amorphous SiO2 with 2.1 OSiMe3 and 2.1 OH per nm², reacted acetic acid (turned into C3H7O2 (with CH3 from the slab, on Si)), at a coverage of 0.69/nm²; r2SCAN on r2SCAN+rVV10 geometries (remark: one small patch, and a learned potential made the glass; the surface is metastable, as it has a lower form; other products may be lower); vacuum-level shift upon adsorption (vs. the adsorbate-free surface): 0.14 eV